DFT results

According to HSE06, near-interface oxygen vacancy in a-HfO₂/a-SiO₂, structural model 2 (1.2 Å into the amorphous SiO2 from interface 1, total charge 0, reaction: Si-Si + HF → Si-F + H-Si) (remark: one path at one site in one model; an end point may not be fully relaxed; may include a change elsewhere in the stack; the reactants have a lower arrangement; not checked against measurements) has an E_IS relative to neutral site + HF(g) of -0.20 eV.